Calculated properties

DFT (r2SCAN) gives PrTaO4 in P21/c (remark: without LO-TO splitting) a highest-frequency Γ mode without LO–TO splitting of 861 cm^-1. r2SCAN+U gives Rb2CoF4 in I4/mmm (remark: without LO-TO splitting) a highest-frequency Γ mode without LO–TO splitting of 392 cm^-1.